Simulation summary

AuInI$_{2}$ (space group C2/m, no. 12), +0.5% uniaxial deformation along [100] | PBEsol | average volume per atom: 38 A^3/atom
Sn$_{2}$AgPd$_{2}$ (space group P-3m1, no. 164) | r2SCAN+D3(BJ) | average volume per atom: 19 A^3/atom